DFT results

* amorphous InGaZnO4 slab bearing 6.9 OH per square nanometer of surface, band of the bend of OH bonded to Ga (mixed with the bend of OH bonded to Ga and In; bend of OH bonded to two Zn; one mode per cell) at the reacting site after the step O-AlCl2* + H2O → O-AlCl(OH)* + HCl (earlier: AlCl3 monomer binds at O-H and loses Cl as HCl), in-plane cell area of 1.2 nm²: GGA-PBEsol (remark: not checked against measurements; one small patch, and a learned potential made the glass; the product may have lower forms; rough, from few k-points) absolute IR intensity A per cell (E ∥ surface, both directions summed) 110 km/mol
* amorphous Si3N4 with 4.3 NH2/nm² and 4.3 NH/nm², band of the Si-N stretch of NH2 bonded to Hf and Si (one mode per cell) at the reacting site after the step N-H* + HfCl4 → N-HfCl3* + HCl, in-plane cell area of 1.2 nm²: GGA-PBEsol (remark: not checked against measurements; one small patch, and a learned potential made the glass; the product may have lower forms; rough, from few k-points) absolute IR intensity A per cell (E ∥ surface, both directions summed) 23 km/mol
* amorphous SiO2 with 4.1 OH per nm², band of the scissor of CH2 bonded to C and N (mixed with the antisymmetric deformation of CH3 bonded to C; one mode per cell) at the reacting site after the step O-H* + SiMe3(NEt2) → O-SiMe2(NEt2)* + CH4, 1.5 nm² cell: r²SCAN+rVV10 (remark: not checked against measurements; one small patch, and a learned potential made the glass; the product may have lower forms) per-cell infrared absorption intensity for light polarized normal to the surface 0.1 km/mol
* Al(111) (clean), band of the antisymmetric Al-F stretch of F bonded to two Al (one mode per cell) at the reacting site after the step MoF6 → MoF5* + F*, in-plane cell area of 1.1 nm²: r²SCAN+rVV10 (remark: not checked against measurements; the product may have lower forms) per-cell infrared absorption intensity for light polarized normal to the surface 2.3 km/mol
* Ir(111) (clean), band of the symmetric Ir-N stretch of N bonded to two C and two Ir (mixed with the torsion of CH3 bonded to N; motion of the slab's own bonds; one mode per cell) at the reacting site after the step SiMe3* → SiMe2* + Me* (earlier: SiMe3(NMe2) dissociates at its bond to NMe2), in-plane cell area of 1.0 nm²: rev-vdW-DF2 (remark: not checked against measurements; the product may have lower forms) per-cell infrared absorption intensity for light polarized normal to the surface 0.4 km/mol
* (0001)-oriented α-Al2O3 with a hydroxylated surface (15.3 bridging OH sites/nm²), band of the rock of CH3 bonded to Al (the 2nd highest in wavenumber of 3 such; 4 modes per cell) at the reacting site after the step O-SiMe3* + Al2Me6 → O-Al2Me5* + SiMe4 (earlier: SiMe3(NMe2) binds at O-H and loses NMe2 as HNMe2), in-plane cell area of 1.4 nm²: r²SCAN+rVV10 (remark: not checked against measurements; the product may have lower forms) per-cell infrared absorption intensity for light polarized normal to the surface 110 km/mol
* Ru(0001) (clean), band of the in-plane vibration of H bonded to three Ru (mixed with the up-and-down vibration of H bonded to three Ru; the higher in wavenumber of 2 such; 3 modes per cell) at the reacting site after the step SiH3* → SiH2* + H* (earlier: SiH4 dissociates at its bond to H), in-plane cell area of 1.0 nm²: GGA-PBEsol (remark: not checked against measurements; other bonds also changed, which the equation doesn't show; the product may have lower forms) per-cell infrared absorption intensity for light polarized normal to the surface 1.5 km/mol
* clean monoclinic HfO2(-111) surface, band of the antisymmetric Hf-O stretch of O bonded to three Hf and Mo (mixed with the Hf-F stretch of F bonded to Hf and Mo; one mode per cell) at the reacting site after the step MoF6 → MoF5* + F*, in-plane cell area of 1.3 nm²: GGA-PBEsol (remark: not checked against measurements; other bonds also changed, which the equation doesn't show; the product may have lower forms; less sure, as it couples to atoms that were held) per-cell infrared absorption intensity for light polarized normal to the surface 1.8 km/mol
* Mo(110) (clean), band of the antisymmetric C-H stretch of CH3 bonded to In and Mo (one mode per cell) at the reacting site after the step InMe3 → InMe2* + Me*, in-plane cell area of 1.1 nm²: r²SCAN+rVV10 (remark: not checked against measurements; the product may have lower forms) per-cell infrared absorption intensity for light polarized normal to the surface 0.2 km/mol
* AlN(10-10), with one NH2 on each top Al and one H on each top N, band of the bend of NH bonded to three Al (the 4th highest in wavenumber of 4 such; one mode per cell) at the reacting site after the step N-H* + HfCl4 → N-HfCl3* + HCl, 0.9 nm² cell: GGA-PBEsol (remark: not checked against measurements; the product may have lower forms) per-cell infrared absorption intensity for light polarized normal to the surface 4.4 km/mol
* otherwise hydrogen-saturated 2×1 silicon (001) surface, band of the antisymmetric deformation of CH3 bonded to Ge (2 modes per cell) at the reacting site after the step SiH3CH3(g) → SiH3* + CH3* (at neighbouring atoms of two dimers in one row (bare Ge and bare Ge)), in-plane cell area of 2.4 nm²: GGA-PBEsol (remark: not checked against measurements; the product may have lower forms) per-cell infrared absorption intensity for light polarized normal to the surface 1.8 km/mol
* bare AlAs(110), band of the skeletal bend at C bonded to As and three C (mixed with the rock of CH3 bonded to C; the lower in wavenumber of 2 such; 2 modes per cell) at the reacting site after the step AsH2C(CH3)3(g) → AsHC(CH3)3* + H* (at two bonded surface atoms (bare Al and bare As)), in-plane cell area of 1.4 nm²: rev-vdW-DF2 (remark: not checked against measurements; the product may have lower forms) per-cell infrared absorption intensity for light polarized normal to the surface 0.1 km/mol
* otherwise H-covered Ge(110), band of the symmetric B-H stretch of BH2 bonded to Ge (one mode per cell) at the reacting site after the step BH3(g) → BH2* + H* (at two bonded surface atoms (bare Ge and bare Ge)), 1.4 nm² cell: r²SCAN+rVV10 (remark: not checked against measurements; the product may have lower forms) per-cell infrared absorption intensity for light polarized normal to the surface 31 km/mol